Simulation summary

HSE06 ΔSCF on r2SCAN geometries predicts that an In atom (with a share of the trapped electrons; neighbours O at 2.20 and 2.35 Å; nearest metal Zn at 3.32 Å; 3.19 Å from the defect) at interstitial H (charge -1; as a hydroxyl; nearest metals Ga at 2.5 Å, Zn at 2.5 Å, Ga at 2.9 Å, Zn at 2.9 Å and Zn at 3.2 Å) in low-density amorphous InGaZnO$_4$ (4.75 g/cm³) (remark: not checked against measurements; a learned potential made the glass; metals trap two of the electrons, and in HSE06 such forms are almost never as stable as charge +1; includes a lasting rearrangement of the glass; without the cell's charged background, about 0.2 eV higher per unit of positive charge) has an indium 3d core-level binding energy minus its mean value in the film without defects of -0.36 eV.